## germanium monotelluride (GeTe) [Ibam, No. 72], ultrathin sheet, 1 layer
PET-OMat-S (machine-learned potential) results
remark: doubtful: it includes the strain energy of another functional's geometry
formation enthalpy: -0.01 eV per atom

## NiTi intermetallic [P21/m, No. 11]
DFT-PBEsol results
formation enthalpy: -0.41 eV per atom
measured: NiTi (phase not stated): formation enthalpy -16.05 kcal/mol (298 K)

## gallium scandium indium nitride GaSc2InN4 [P1, No. 1]
PET-MAD-S 1.6+D3(BJ) (machine-learned potential) results
remark: doubtful: it relaxed to a cell whose proportions differ from the given one's by over 8%
formation enthalpy: -1.17 eV per atom

## Ba6SiGeO10 [I-42m, No. 121]
DFT-PBEsol results
formation enthalpy: -2.81 eV per atom